| formula | symmetry | case | functional | remark | maximum zone-center phonon frequency (no LO-TO splitting) [1/cm] |
|---|---|---|---|---|---|
| orthorhombic HgO | - | (001) plane strained biaxially by +1% | PBEsol+D3(BJ) | doubtful: it relaxed to a cell whose proportions differ from the given one's by over 8%; without LO-TO splitting | 466 |
| BeTe3Zn2 | P3m1 | at p = 1 GPa | GGA-PBEsol | without LO-TO splitting | 477 |
| PtTi3 | Pm-3n | (111) plane strained biaxially by -2% | MEAM (force field) | without LO-TO splitting | 378 |
| C6Ge5Pb3 | Cm | - | GGA-PBEsol | without LO-TO splitting | 1578 |